Calculated properties

With BLYP, we obtain for rhombohedral Ca$_{2}$NF (space group No. 166) a formation enthalpy of -2.4 eV atom⁻¹. With PET-OMAD-S (machine-learned potential), we obtain for tetragonal ordered Ca$_{0.25}$Sr$_{0.75}$S (space group No. 123) a formation enthalpy of -2.2 eV atom⁻¹. Calculations on tetragonal ordered HgSn$_{0.5}$Si$_{0.5}$As$_{2}$ (space group No. 82) with PBEsol yield a formation enthalpy of 0.0 eV atom⁻¹. With AM05, we obtain for orthorhombic intermetallic Ti$_{6}$CuRu$_{2}$Zn$_{3}$ (space group No. 65) (remark: doubtful: it includes the strain energy of another functional's geometry) a formation enthalpy of -0.3 eV atom⁻¹. Calculations on V5TaIr2 (space group P-4m2) with TM (remark: doubtful: the cell isn't fully relaxed) yield a formation enthalpy of -0.5 eV atom⁻¹. With r²SCAN, we obtain for orthorhombic BeHg$_{2}$Te$_{3}$ (beryllium mercury telluride) (space group No. 36) a formation enthalpy of -0.3 eV atom⁻¹. Calculations on triclinic ordered MoSe$_{1.25}$S$_{0.25}$Te$_{0.5}$ (space group No. 1) with LDA (remark: doubtful: it includes the strain energy of another functional's geometry) yield a formation enthalpy of -0.6 eV atom⁻¹. Calculations on cubic Sc$_{6}$Al$_{2}$O (scandium aluminum oxide) (space group No. 225) with MACE-MPA-0 (machine-learned potential) yield a formation enthalpy of -0.9 eV atom⁻¹. With LDA, we obtain for TiCuPtAl (space group F-43m) (remark: doubtful: it includes the strain energy of another functional's geometry) a formation enthalpy of -0.7 eV atom⁻¹. Calculations on orthorhombic Y$_{2}$Pd$_{2}$Ge (yttrium palladium germanide) (space group No. 71) with r²SCAN yield a formation enthalpy of -0.9 eV atom⁻¹. With r2SCAN+SOC, we obtain for rhombohedral Ga$_{4}$AlN$_{2}$As$_{3}$ (space group No. 160) (remark: doubtful: it includes the strain energy of another functional's geometry) a formation enthalpy of -0.3 eV atom⁻¹. With rev-vdW-DF2, we obtain for hexagonal intermetallic HfNb$_{2}$ (space group No. 187) a formation enthalpy of 0.2 eV atom⁻¹.